## HfZr2SSe5 [Cm]
DFT (LDA) results
remark: doubtful: it includes the strain energy of another functional's geometry
alloy formation enthalpy from the P31m parent compounds Zr3SSe5 and Hf3SSe5: 0.238 meV atom⁻¹